First-principles data

a shorted capacitor of tetragonal (P4mm) BaTiO3 (001) between Cr(001) electrodes, 17 cation planes thick, ending in TiO2, bcc Cr strained to fit the film, abrupt single-domain model, planes counted from the interface that the polarization points away from
functional: r2SCAN+rVV10
remark: not checked against measurements
average cation Bader charge in cation layer 7: 2.30 e
average cation Bader charge in cation layer 8: 1.56 e
average cation Bader charge in cation layer 9: 2.30 e
average cation Bader charge in cation layer 10: 1.56 e
average cation Bader charge in cation layer 11: 2.30 e
average cation Bader charge in cation layer 12: 1.56 e

a-HfO2 slab with 6.7 surface OH per nm², full inhibitor layer of (diethylamino)trimethylsilane (bound by SiMe3(NEt2) + H* → SiC3H9* + C4H11N), 1.19 nm² surface unit cell, packing density 2.5 molecules/nm²
functional: r2SCAN+rVV10
remark: one patch of a glass that a learned potential made
mean Si-O bond length to the surface: 1.66 Å
average Bader charge on each molecule's largest adsorbed fragment: 0.84 e
supercell dipole moment change from the uninhibited surface, positive when the positive end points to the vacuum: 0.13 e Å

gaseous Hf(NMe2)3(OiPr), name: tris(dimethylamido)(isopropoxo)hafnium
functional: ωB97X-D3(BJ)
net atomic charge of hafnium in the Hirshfeld scheme: 0.72 e
q_Hirshfeld per NMe2 ligand: -0.17 e
Hirshfeld charge of the isopropoxy group: -0.22 e

beta-Ga2O3 (C2/m, #12), point defect Zn_Ga, charge +1, spin 1, on the Ga site with 4 O at a mean 1.84 Å, about Cs symmetry, nucleus: Ga with 4 O at 1.82 to 1.87 Å, 3.23 Å from the atom with the most spin
functional: r2SCAN on HSE06 geometries
⁶⁹Ga quadrupole coupling constant: -22.2 MHz
spin density integrated over the atom's Voronoi cell: -0.005 electrons

single interstitial La atom in a-W2N, optimized from starting points in the largest free-volume pockets, avg. over sites
functional: r²SCAN
remark: not checked against measurements; a learned potential made the glass
dissolution energy relative to bulk La: -1.61 eV

H-elimination step cyclo[C(O)CH2CHCHCHCHCH2CH]* → cyclo[C(O)CH2CHCHCHCHCHCH]* + H* on an Cu(111) slab
functional: rev-vdW-DF2
remark: this method missed its lab check
E_a from the adsorbed reactant: 0.94 eV

HfF4(100) with one added HfF4 unit, reaction HfCl2* + 2 F* → HfF2Cl2(g) at the added Hf atom (originally bonded to 6 F), lateral cell area of 1.52 nm²
functional: ωB97M-V//r2SCAN+rVV10
remark: not checked against measurements
E_des of the etch product: 2.05 eV

the gas-phase dissociative electron attachment e⁻ + RhCl(CO)3 → Rh(CO)3 + Cl⁻
functional: B2GP-PLYP-D3(BJ)//ωB97X-D3(BJ)
remark: not checked against measurements
minimum energy thermochemically required for the reaction at 0 K: 0.08 eV

the gas-phase protolysis Ir(acac)(CO)2 + HCl → IrCl(CO)2 + Hacac, Hacac: acetylacetone (enol), acac: acetylacetonate
functional: ωB97M-V//ωB97X-D3(BJ)
Eckart tunneling coefficient of the highest-lying transition state at 100 °C: 1
Eckart tunneling coefficient of the highest-lying transition state at 200 °C: 1
Eckart tunneling coefficient of the highest-lying transition state at 300 °C: 1
Eckart tunneling coefficient of the highest-lying transition state at 400 °C: 1

GaInZnO4 (R3m, #160), point defect Al_Zn, ordered cell, defect charge +1, defect density 1e20 cm⁻³, scattering by free carriers not included
functional: r2SCAN + T-matrix and Boltzmann transport
remark: this method missed its lab check on dopants that give free carriers; the defect's scattering is probably a little low; the real, disordered material conducts heat much less well
average defect scattering rate of 0.5 THz phonons from the force-constant difference alone: 0.0082 ns⁻¹
average defect scattering rate of 1 THz phonons from the force-constant difference alone: 0.12 ns⁻¹
average defect scattering rate of 1.5 THz phonons from the force-constant difference alone: 0.72 ns⁻¹
average defect scattering rate of 2 THz phonons from the force-constant difference alone: 2.7 ns⁻¹
average defect scattering rate of 3 THz phonons from the force-constant difference alone: 17 ns⁻¹
average defect scattering rate of 4 THz phonons from the force-constant difference alone: 27 ns⁻¹

HfF4 + BH3 → HfHF3 + BH2F (gas-phase ligand exchange)
functional: collision-limit rate theory on CCSD(T)//ωB97X-D3(BJ)
remark: not checked against measurements; no saddle was found, and the real rate may be far lower
log10 rate constant (upper bound, cm3 molecule-1 s-1, 100 °C, high-P limit): -17.7
log10 rate constant (upper bound, cm3 molecule-1 s-1, 200 °C, high-P limit): -15.6
log10 rate constant (upper bound, cm3 molecule-1 s-1, 300 °C, high-P limit): -14.3
log10 rate constant (upper bound, cm3 molecule-1 s-1, 400 °C, high-P limit): -13.3

Al(CH3)Cl2/RhAl(110) with mixed Al/Rh termination
functional: r2SCAN+rVV10//rev-vdW-DF2
remark: the same calculation in rev-vdW-DF2 missed its lab check on binding energies; some starts fell apart, so it may be short-lived
adsorption Gibbs free energy ΔG_ads(T, p) at T = 200 °C and p = 10 Pa, harmonic approximation: -0.79 eV
adsorption Gibbs free energy ΔG_ads(T, p) at T = 300 °C and p = 10 Pa, harmonic approximation: -0.54 eV
adsorption Gibbs free energy ΔG_ads(T, p) at T = 400 °C and p = 10 Pa, harmonic approximation: -0.28 eV